{"compound": "Ca2SiN2", "space_group": "Cmce", "method": "DFT (r2SCAN)", "mean atoms-in-molecules (AIM) charge on Ca [e]": 1.46, "mean atoms-in-molecules (AIM) charge on Si [e]": 1.43, "mean atoms-in-molecules (AIM) charge on N [e]": -2.17}
{"compound": "RhGa₂Al", "space_group": "Cmcm, #63", "method": "DFT (r2SCAN)", "imaginary dielectric function ε_2 (interband only) at 3 eV": 20, "imaginary dielectric function ε_2 (interband only) at 5 eV": 12}
{"compound": "MnAl₆", "space_group": "Cmcm, #63", "method": "DFT (r2SCAN)", "log-log slope of magnetic moment versus volume": 5.66, "hydrostatic bulk modulus [GPa]": 91.0}
{"compound": "VMoO2", "space_group": "Pc", "method": "GW (G0W0 from HSE06)", "calculated band gap E_g [eV]": 0.00}